We ran TM on YNbS4 (I41/a) (remark: doubtful) and found that its direction-averaged hole mass m_h (harmonic mean) is 0.982 m_e.
When Li2MgSnS4 (P2/m) is calculated with r2SCAN+SOC (remark: doubtful), the direction-averaged hole mass m_h (harmonic mean) is 0.817 m_e.